1. monoclinic Cu2Zn3O4 [Cc]: DFT (r2SCAN) E_f -1.21 eV per atom